DFT results

We ran DFT (r2SCAN) on LaGaSb<sub>2</sub> [C222<sub>1</sub>] and found that its main component V<sub>zz</sub> of the gallium EFG tensor is -6.19 10²¹ V/m², its gallium quadrupole asymmetry parameter is 0.27, its ν<sub>NQR</sub>(⁶⁹Ga) is 12.97 MHz and its ⁶⁹Ga quadrupole coupling constant is 25.61 MHz.
When Ba<sub>4</sub>ZnGaN<sub>4</sub> [Cmmm] is calculated with DFT (r2SCAN), the main component V<sub>zz</sub> of the gallium EFG tensor is -23.68 10²¹ V/m², the gallium quadrupole asymmetry parameter is 0.09, the ν<sub>NQR</sub>(⁶⁹Ga) is 49.01 MHz and the ⁶⁹Ga quadrupole coupling constant is 97.89 MHz.